## PtV4 (space group R-3m)
PBEsol results
volume: 13.2 Å3/atom

## Ca2LiNSe (space group C2/m)
r2SCAN results
volume: 18.5 Å3/atom

## holmium dodecaboride (space group Fm-3m)
PBEsol+U results
volume: 7.9 Å3/atom

## Cu2LaP2 (space group P-3m1)
PBEsol results
volume: 17.8 Å3/atom

## FeSbSe (space group P21/c)
r2SCAN results
volume: 18.0 Å3/atom

## Pd3La3Ge (space group Imm2)
SevenNet-l3i5 (machine-learned potential) results
volume: 25.1 Å3/atom

## ZnCu2GeTe4 (space group C2)
PET-MAD-S 1.6 (machine-learned potential) results
volume: 27.3 Å3/atom

## Ga3InPdSr (space group Cmcm)
r2SCAN results
volume: 20.9 Å3/atom

## ordered Hg0.5Zn0.5Se (space group Pmn21)
PBEsol+D3(BJ) results
volume: 25.4 Å3/atom

## FrCsKNbO4 (space group I-4)
vdW-DF-cx results
volume: 23.7 Å3/atom

## AuYO2 (space group P63/mmc)
PBEsol results
volume: 16.2 Å3/atom

## Pd4PtNb (space group Cmmm)
PBEsol results
volume: 15.0 Å3/atom

## Pd5Y2SiGe (space group P4mm)
PBEsol results
volume: 17.0 Å3/atom

## ordered InSe0.875S0.125 (space group R3m)
MACE-MPA-0+D3(BJ) (machine-learned potential) results
volume: 29.9 Å3/atom

## BaSrRu2O6 (space group I-42m)
r2SCAN results
volume: 12.6 Å3/atom

## Sn2HfS2Se4 (space group C2/m)
HSE06+D3 results
volume: 25.6 Å3/atom